Calculated properties

DFT-PBEsol gives Al6 In1 N8 Sc1 [Cm, no. 8] a density of 3.923 g/cm³, a mean distance to the nearest neighbour of 1.914 Å, a lattice constant a of 21.57 Å, a lattice constant b of 3.197 Å, a lattice constant c of 5.506 Å and a β of the conventional cell of 104.8 °.

DFT-PBE predicts that face-centered tetragonal In has a density of 6.936 g/cm³ and a mean distance from In to its 12 nearest neighbours of 3.391 Å. In the lab, it shows a density of 7.31 g/cm³ (distorted ccp).

DFT-PBEsol gives Bi2 Fe1 O6 Ru1 [R3, no. 146] a density of 9.201 g/cm³, a mean distance to the nearest neighbour of 2.069 Å, a lattice constant a of 5.618 Å, a lattice constant c of 13.29 Å, a mean distance from Ru to its 6 nearest neighbours of 2.023 Å and a mean distance from Fe to its 6 nearest neighbours of 2.038 Å.

DFT-PBE gives Ge3 P4 [P63/m, no. 176] a density of 3.347 g/cm³, a mean distance to the nearest neighbour of 2.375 Å, a lattice constant a of 10.02 Å, a lattice constant c of 3.899 Å and a mean distance from Ge to its 4 nearest neighbours of 2.387 Å.

DFT-PBEsol gives Al8 C4 O3 S1 [R3m, no. 160] (remark: doubtful) a density of 2.744 g/cm³, a lattice constant c of 16.89 Å, a mean distance from O to its 4 nearest neighbours of 2.136 Å and a mean distance from S to its 4 nearest neighbours of 2.295 Å.

DFT-PBEsol predicts that LaYB6C6 [R3m] has a density of 4.476 g/cm³, a mean distance to the nearest neighbour of 1.665 Å, a lattice constant a of 6.133 Å, a lattice constant c of 12.46 Å, a mean distance from La to its 6 nearest neighbours of 2.631 Å and a mean distance from Y to its 6 nearest neighbours of 2.571 Å.

PBE+D3(BJ) predicts that Bi2Sb2Se3S3 [Cm] has a density of 6.393 g/cm³, a mean distance to the nearest neighbour of 2.798 Å, a lattice constant a of 18.66 Å, a lattice constant b of 4.013 Å, a lattice constant c of 6.952 Å and a β of the conventional cell of 97.15 °.

DFT-PBEsol gives Al1 Ga3 Mg2 O8 [R-3m, no. 166] a density of 4.791 g/cm³, a mean distance to the nearest neighbour of 1.954 Å, a lattice constant a of 5.888 Å, a lattice constant c of 14.30 Å and a mean distance from Mg to its 4 nearest neighbours of 1.967 Å.

DFT-PBE gives Mo2 Nb1 O8 Ta1 [P-1, no. 2] a density of 7.527 g/cm³, a mean distance to the nearest neighbour of 2.033 Å, a lattice constant a of 5.071 Å, a lattice constant b of 5.071 Å, a lattice constant c of 5.096 Å and a mean distance from Ta to its 6 nearest neighbours of 2.030 Å.

DFT-PBE predicts that F6 Ga1 Sc1 [R-3, no. 148] has a density of 3.240 g/cm³, a mean distance to the nearest neighbour of 1.946 Å, a lattice constant a of 5.439 Å and a mean distance from Sc to its 6 nearest neighbours of 2.029 Å.

PBE+D3(BJ) gives Hf3 S2 Se2 Te4 Zr1 [Cm, no. 8] a density of 7.194 g/cm³, a mean distance to the nearest neighbour of 2.668 Å, a lattice constant a of 26.39 Å, a lattice constant b of 3.758 Å, a lattice constant c of 6.525 Å and a β of the conventional cell of 104.1 °.

DFT-PBEsol predicts that Co6 Ge4 Si2 Ti1 [P-6m2, no. 187] has a density of 7.903 g/cm³, a mean distance to the nearest neighbour of 2.384 Å, a lattice constant a of 4.912 Å, a lattice constant c of 7.525 Å, a mean distance from Ge to its 6 nearest neighbours of 2.442 Å and a mean distance from Si to its 6 nearest neighbours of 2.356 Å.

DFT-PBE predicts that Ga4Al4N4AsP3 [R3m] has a density of 3.909 g/cm³, a mean distance to the nearest neighbour of 2.056 Å, a lattice constant a of 7.136 Å, a lattice constant c of 17.65 Å, a mean distance from P to its 4 nearest neighbours of 2.308 Å and a mean distance from As to its 4 nearest neighbours of 2.358 Å.

DFT-PBEsol predicts that Al4 Ga1 In1 N6 [Cm, no. 8] has a density of 4.587 g/cm³, a mean distance to the nearest neighbour of 1.914 Å, a lattice constant a of 11.71 Å, a lattice constant b of 3.185 Å, a lattice constant c of 7.563 Å and a β of the conventional cell of 104.9 °.

DFT-PBEsol gives rock-salt HfC [Fm-3m] a density of 12.96 g/cm³ and a mean distance from Hf to its 6 nearest neighbours of 2.303 Å. Experiment gives it a density of 12.7 g/cm³ (cubic).

DFT (LDA) predicts that Pd2As3P [P1] has a density of 7.160 g/cm³, a mean distance to the nearest neighbour of 2.335 Å, a lattice constant a of 4.579 Å, a lattice constant b of 4.599 Å, a lattice constant c of 5.996 Å and a mean distance from As to its 4 nearest neighbours of 2.403 Å.